Simulation summary

- reaction Ir(cod)(Cp)* → Ir(cyclo[CCH2CH2CHCHCH2CH2CH])(Cp)* + H* on Ir(111) precovered with 1.2 (Cp) per nm², 1.61 nm² cell, cod: 1,5-cyclooctadiene: harmonic transition-state theory on optB88-vdW//rev-vdW-DF2 (remark: the same calculation in rev-vdW-DF2 missed its lab check on clean surfaces' barriers; any barrier to entering the layer is left out; may be too fast, as any rise to the separated fragments isn't counted) common logarithm of the reaction probability per surface collision from the gas phase at 300 °C, layer blocking not included -0.2
- CH3CH2OH* dissociation to CH2CH2OH* + H* on CH2CHCHCH2/Mo(110) with 1.8 CH2CHCHCH2 species/nm², supercell area of 1.12 nm²: harmonic transition-state theory on r2SCAN+rVV10//rev-vdW-DF2 (remark: the same calculation in rev-vdW-DF2 missed its lab check on clean surfaces' barriers; the layer has a lower arrangement that the search missed; any barrier to entering the layer is left out) common logarithm of the reaction probability per surface collision from the gas phase at 300 °C, layer blocking not included -2.2
- the reaction CH3OH* → CH2OH* + H* on Ru(0001) precovered with 2.9 CH2CHCH2 per nm², 1.02 nm² cell: harmonic transition-state theory on r2SCAN+rVV10//rev-vdW-DF2 (remark: the same calculation in rev-vdW-DF2 missed its lab check on clean surfaces' barriers; any barrier to entering the layer is left out) common logarithm of the reaction probability per surface collision from the gas phase at 300 °C, layer blocking not included -4.0
- CH3CH2OH* → CH2CH2OH* + H*, Rh(111), 2.5 Me-amd nm⁻² precoverage, 1.57 nm² cell, Me-amd: N,N'-dimethylacetamidinate: harmonic transition-state theory on r2SCAN+rVV10//rev-vdW-DF2 (remark: the same calculation in rev-vdW-DF2 missed its lab check on clean surfaces' barriers; any barrier to entering the layer is left out; the slab's lower magnetic state isn't used) common logarithm of the reaction probability per surface collision from the gas phase at 300 °C, layer blocking not included -1.9